| crystal | symmetry | system | functional | remark | result |
|---|---|---|---|---|---|
| N on O's site near the interface of amorphous Al2O3 on amorphous InGaZnO4 | - | 6.6 Å into the amorphous InGaZnO4 from interface 2, at a site bonded to 2 Ga + 1 In + 1 Zn, Fermi level at the VBM of amorphous InGaZnO4, against N2 molecules and O2 molecules | HSE06 | one site in one model; includes a wider rearrangement of the stack; not converged with the cell's size; an unsure charge correction; not checked against measurements | formation energy (charge +5) -6.33 eV; formation energy (charge +4) -3.97 eV; formation energy (charge +3) -1.23 eV |
| Si dangling bond back-bonded to two Si and one O near the HfO2/Si(001) interface | - | 0.4 Å into the Si from interface 1, the upper (001) face of Si against HfO2, total charge 0, reaction: Si• + HCl → Si-Cl + H | RPBE | one path at one site in one model; not checked against measurements | reaction energy from separated reactants to separated products 1.31 eV |
| amorphous phase of In-Ga-Zn-O with 2:1:3 cation stoichiometry | - | In atom (bonded to 5 O; 3.59 Å from the defect) at an O vacancy with one H 2.6 Å away (charge -1; as H on metal; the missing O was bonded to 3 In and 1 Zn; the metals nearest to the vacant site are In at 1.8 Å, Zn at 2.3 Å, In at 2.3 Å, In at 2.6 Å and Zn at 2.8 Å) | r2SCAN | not checked against measurements; a learned potential made the glass; it may ionize in a larger cell; metals trap two of the electrons, and in HSE06 such forms are almost never as stable as charge +1; without the cell's charged background, about 0.2 eV higher per unit of positive charge; with the core hole its sign may differ | initial-state In 1s binding-energy shift (relative to its element's mean in the defect-free film) 0.29 eV; initial-state In 1s binding-energy shift (relative to the same atom without the defect) 0.12 eV |
| beryllium | P63/mmc | tensile loading in the [2-1-10] direction, uniaxial stress state | r2SCAN | - | distance between the Be-Be neighbours that the load stretches most (at 0% tensile strain) 2.263 Å; distance between the Be-Be neighbours that the load stretches most (at 1% tensile strain) 2.286 Å; distance between the Be-Be neighbours that the load stretches most (at 2.5% tensile strain) 2.320 Å; distance between the Be-Be neighbours that the load stretches most (at 5% tensile strain) 2.376 Å; distance between the Be-Be neighbours that the load stretches most (at 7.5% tensile strain) 2.433 Å; distance between the Be-Be neighbours that the load stretches most (at 10% tensile strain) 2.489 Å |
| CF2 on GaN(0001) with Cl:top-Ga = 3:4 | - | non-dissociative adsorption, θ = 0.95 nm⁻² | r2SCAN+rVV10 | not checked against measurements; the slab has an unscreened polarization field; a bond of the surface opens | adsorption energy (negative if bound) -0.97 eV |
| 6-layer WSe2 in AbA BcB CaC BcB AbA BcB stacking | - | stacking listed bottom to top, anions in uppercase | rev-vdW-DF2 | not checked against measurements | valence band maximum relative to the vacuum above -5.062 eV; conduction band minimum relative to the vacuum above -4.037 eV |
| fluorinated monoclinic HfO2(-111), with 18.3 F per nm² | - | C atom (bonded to 3 H and C) of intact adsorbed BuSH, coverage 0.76 per nm² | HSE06 ΔSCF on r2SCAN+rVV10 geometries | not checked against measurements; the surface is metastable, as it has a lower form; a bond of the surface opens | core-level C 1s binding-energy shift (relative to C bonded to 3 H and C in gaseous BuSH) -0.30 eV |
| *HCOOH → *CHOH + *O on C6H6*-precovered Mo(321), 1.2 C6H6* nm⁻² | - | 1.67 nm² of surface per periodic cell | harmonic transition-state theory on RPBE//rev-vdW-DF2 | any barrier to entering the layer is left out | log10 of the reaction probability per collision from the gas (300 °C, if the layer doesn't block it) -3.7 |
| bixbyite In2O3 | Ia-3 | Ir on In's site, on the In site with 6 O neighbours at a mean 2.18 Å, net spin 2 μB at charge +2 and 1 μB at charge +1 | HSE06 | the host also self-traps holes; such energies were too low in their lab check | vertical emission energy if radiative (hole capture at charge +1) 0.44 eV; vertical photoionization energy (hole release from charge +2) 1.97 eV |
| the second intermediate in the aqueous cleavage of the Si-N bond of Si(NHSiH3)(NH2)2-NH2 (a cluster model of silicon nitride) by water (helped by NH3) | - | 3 further explicit waters, etchant at 1 mol/L, associative path; at this point: adduct | ωB97M-V/SMD//B3LYP-D4 | - | Si-N Wiberg bond order (bond to the leaving group) 0.73; intrinsic atomic orbital charge on the central Si 1.72 e; intrinsic atomic orbital charge on the leaving N -1.00 e; Si-O Wiberg bond order (new bond) 0.71 |
| an O vacancy near the interface of amorphous Al2O3 on β-Ga2O3(-201) | - | 3.1 Å into the amorphous Al2O3 from interface 1, at a site bonded to 3 Al | HSE06 | one site in one model; one charge is only metastable; a lower structure may be missing; this method missed its lab check; includes rebonding | vertical level above valence band of β-Ga2O3 (charge +1 to +2) 2.40 eV; relaxation energy after the vertical transition (charge +1 to +2) 2.77 eV; mass-weighted displacement ΔQ between the charge states (+2/+1) 6.1 amu^½ Å |
| heavily doped InGaZnO4 (R3m) in which 1.4×10²¹ phosphorus atoms per cm³ replace 11.1% of the zinc atoms | - | Ga and Zn on separate crystal planes, periodically arranged neutral dopants, cell fixed to the undoped r2SCAN one, site point group m, spin-orbit interaction omitted | HSE06 on r2SCAN geometries | not checked against measurements; the host is distorted throughout the cell; another form is close in energy, and other methods may prefer it; the valence band edge is ill-defined | computed mean energy of the second-lowest impurity band in the gap (above the valence band edge) 1.61 eV; computed bottom of the second-lowest impurity band in the gap (above the valence band edge) 1.41 eV; computed top of the second-lowest impurity band in the gap (above the valence band edge) 1.66 eV; filling of the second-lowest impurity band in the gap 100 %; share on P of the second-lowest impurity band in the gap 34 %; share on P's neighbors of the second-lowest impurity band in the gap 48 % |
| β-Si3N4(0001) with surface densities of 6.0 nm⁻² for NH2 and 6.0 nm⁻² for NH | - | band of the N-H stretch of hydrogen-bonded NH2 bonded to Si (the lower in wavenumber of 2 such; one mode per cell) at the reacting site before the step N-Hf(NH2)(NMe2)2* + NH3 → N-Hf(NH2)2(NMe2)* + HNMe2 (earlier: Hf(NMe2)4 binds at N-H and loses NMe2 as HNMe2, then NH3 replaces the grafted group's NMe2 with NH2, releasing HNMe2), cell covering 1.5 square nanometres | PBEsol | such values missed their lab check in r2SCAN+rVV10 | harmonic wavenumber 3103 cm-1 |
| O vacancy near the interface of HfO2/SiO2 on Si(001) (model 2) | - | depth 1.0 Å into a-SiO2 above interface 1, the upper Si(001) face | r2SCAN | one site in one model; one charge is only metastable; the same calculation in HSE06 missed its lab check | transition level above valence band of Si (+2/0) -1.03 eV |
| gas-phase dissociative ionization e⁻ + SbCl2(SMe) → SbCl2 + SMe⁺ (rearranged) + 2 e⁻ | - | - | r2SCAN-D4//ωB97X-D3(BJ) | not checked against measurements | thermochemical threshold energy at 0 K 10.44 eV |
| amorphous gallium zinc oxide with an atomic Ga:Zn ratio of 2:1 | - | O atom (bonded to 1 Ga and 2 Zn at 1.85 to 1.99 Å), undefected host, quenched structure no. 8 | r2SCAN | such values missed their lab check; a learned potential made the glass | quadrupole coupling C_Q of ¹⁷O -3.34 MHz; field-gradient asymmetry η 0.45 |
| amorphous HfO2/monolayer WSe2 stack | - | added F atom (bonded to 1 Hf at 1.94 Å; 0.5 Å into the amorphous HfO2 from the interface) at an O vacancy with added F (charge +1; 0.5 Å into the amorphous HfO2 from the interface) in a stack | r2SCAN ΔSCF on HSE06+D3(BJ) geometries | atoms' shifts narrowly missed their lab check; one small model of the interface; includes a wider rearrangement of the stack; atoms move off their sites | core-level F 1s binding energy (from the valence band maximum of monolayer WSe2, calibrated to one measured line) 683.56 eV |
| substitutional Gd_Hf defect at the (110) 180° domain wall of Pca2_1 HfO2 | - | tetragonal pattern reversed, polar layers in register, charge -1, defect at (0, 0, 0) in the non-polar parent cell, one defect per 73 Å² of wall | r2SCAN+rVV10 | - | shortest bond of Gd (at its best place at the wall) 2.19 Å; Bader charge of Gd (at its best place at the wall) 2.20 e; shortest bond of Gd (in its preferred domain) 2.17 Å; Bader charge of Gd (in its preferred domain) 2.20 e |
| amorphous Al2O3 with 7.2 OH per nm² | - | C atom (in C11H24N3Zr; bonded to 3 H and N; one of 6 alike) of reacted ZrCp(NMe2)3 (turned into C11H24N3Zr (with H from the slab, on O)), coverage 0.45 per nm² | r2SCAN on r2SCAN+rVV10 geometries | one small patch, and a learned potential made the glass; the surface is metastable, as it has a lower form; other products may be lower | Bader charge of C (ground state) 0.24 e; Bader charge of C (with the core hole, counting its charge) -0.78 e; adsorbate's gain of Bader electrons with the core hole (which overstates the charge transfer) 0.08; range of the initial-state C 1s shifts over the like atoms (highest less lowest) 0.53 eV |
| interstitial Ir in amorphous MgAl2O4 | - | defect charge +1, ensemble average over cells | HSE06 on r2SCAN geometries | not checked against measurements; a learned potential made the glass; a lower path may be missing | barrier to migrate 10 Å from its lowest site 2.85 eV |
| (Zn, Sn)-codoped w-AlN with Zn on 12.5% and Sn on 12.5% of cation sites | - | zero pressure, one Al36Zn6Sn6N48 SQS | HSE06 on r2SCAN+rVV10 geometries | this method missed its lab check | computed band gap (counting any defect levels) 2.6 eV |
| amorphous Al2O3 capacitor with TaN(001) electrodes | - | Al atom (bonded to 5 O at 1.76 to 2.12 Å; 5.0 Å into the amorphous Al2O3 from the electrode's outer plane) in a stack | r2SCAN ΔSCF | atoms' shifts narrowly missed their lab check; one small model of the interface; the stack has a lower, rebuilt form; the shift's zero is unsure by a few tenths of an eV; the frozen core made Al's shifts 12% off in test molecules | core-level Al 2p binding-energy shift (relative to the mean line 3 to 5.5 Å from the metal in the amorphous Al2O3) 0.32 eV |
| Ga_Si defect near the interface of Si3N4 with the polar faces of GaN | - | a-Si3N4/GaN(0001) Ga-face, interface 1, 1.7 Å into the a-Si3N4, site bonded to 4 N | HSE06 | one site in one model; one charge is only metastable; the glass itself may hold the carrier; involves a charge at which the stack's own anions bond to each other; this method missed its lab check | transition level above valence band of GaN (+1/0) 0.39 eV; transition level below conduction band of GaN (+1/0) 2.82 eV; transition level above valence band of amorphous Si3N4 (+1/0) -0.09 eV; transition level below conduction band of amorphous Si3N4 (+1/0) 4.54 eV |
| Ga2O3 (amorphous) | - | Ga atom (bonded to 4 O; 3.51 Å from the defect) at interstitial H (charge +1; as a hydroxyl; nearest metals Ga at 2.4 Å, Ga at 2.5 Å, Ga at 3.0 Å, Ga at 3.1 Å and Ga at 3.2 Å) | LAK on r2SCAN geometries | such values missed their lab check; a learned potential made the glass | quadrupole coupling C_Q of ⁷¹Ga 35.8 MHz |
| hydrolysis of the Ge–Se bond in the GeSe cluster model GeH2(OH)-SeGeH3 by H2O in aqueous solution | - | 3 additional explicit water molecules, pure water, direct pathway without an adduct | r2SCAN-D4/SMD//B3LYP-D4 | this method missed its lab check; the change with temperature is unreliable | log10 of the Eyring rate per bond in s⁻¹ (80 °C, in pure water) 2.1; log10 of the Eyring rate per bond in s⁻¹ (160 °C, in pure water) 2.5 |
| gaseous MgCp2(NH3) | - | name: amminebis(cyclopentadienyl)magnesium | PBE0-D3(BJ)//ωB97X-D3(BJ) | not checked against measurements | vertical ionization energy 7.18 eV; adiabatic ionization energy 6.99 eV |
| wurtzite CdS (P63mc) with Ga on 6.25% of the Cd sites (1.2×10²¹ cm⁻³) | - | periodic array of neutral dopants, at the undoped r2SCAN+rVV10 lattice, no spin-orbit coupling | TASK on r2SCAN geometries | the same calculation in HSE06 missed its lab check | computed change in the band gap (undoped host with as many electrons in jellium) -0.111 eV; rise of the absorption edge (undoped host with as many electrons in jellium) 1.225 eV; optical effective mass (undoped host with as many electrons in jellium) 0.521 m_e; unscreened plasma energy (undoped host with as many electrons in jellium) 1.82 eV |
| FE Hf0.5Zr0.5O2(001) (Pca2_1) between (001)-oriented niobium plates with no voltage across them | - | monodomain ferroelectric 8 cation layers thick, bcc Nb strained to be commensurate with it, ordered cation sublattice, sharp interfaces, zero of polarization at cubic fluorite | RPBE on r2SCAN+rVV10 geometries | the same calculation in HSE06 missed its lab check | electron barrier (interface that the polarization points away from) 1.22 eV; electron barrier (interface that the polarization points toward) 0.94 eV; hole barrier (interface that the polarization points away from) 2.93 eV; hole barrier (interface that the polarization points toward) 3.21 eV |
| cubic Y2O3 | Ia-3 | Ge on Y's site next to a vacancy of O, charge -2, spin 1/2, on the Y site with 6 O at a mean 2.28 Å, about C1 symmetry, nucleus: Y with 5 O at 2.20 to 2.36 Å and 1 Ge at 2.94 Å, 2.94 Å from the atom with the most spin | r2SCAN on HSE06 geometries | the isotropic part lacks core polarization | isotropic ⁸⁹Y hyperfine coupling a -45.3 MHz; axial ⁸⁹Y hyperfine coupling b (A∥ = a + 2b) -3.64 MHz |
| Mo substituting for Si at the (112)[1-10] symmetric tilt grain boundary in C11b WSi2 | - | substituting for Si 2.8 Å from the boundary plane, one solute atom per 0.82 nm² | r2SCAN | not checked against measurements | segregation energy from a substitutional site in bulk WSi2 (negative if bound) -1.44 eV |
| loss of one O atom from adsorbed HCO to the Ir(100) surface, leaving CH* and O* | - | - | r2SCAN+rVV10//rev-vdW-DF2 | the same calculation in rev-vdW-DF2 missed its lab check | activation barrier from the adsorbed reactant 0.68 eV |
| wurtzite aluminium nitride | P63mc | Zr–Mg complex (Zr_Al–Mg_Al), charge -1, spin 1/2, about Cs symmetry, nucleus: Al with 4 N at 1.83 to 1.90 Å, 3.13 Å from the atom with the most spin, mean of 2 alike | PBEsol on HSE06 geometries | the isotropic part lacks core polarization | isotropic ²⁷Al hyperfine coupling a 5.35 MHz; axial ²⁷Al hyperfine coupling b (A∥ = a + 2b) 1.10 MHz |